ordered MgHf$_{0.5}$Zr$_{0.5}$IrGa (P-4m2) | GAM | atomic volume 17.4 Å^3/atom
NbRuCoAl (F-43m) | GW (G0W0@PBE) | DOS near E$_{F}$ (about ±0.2 eV) 0.521 states/eV per atom | spin polarization around the Fermi energy 94.14 %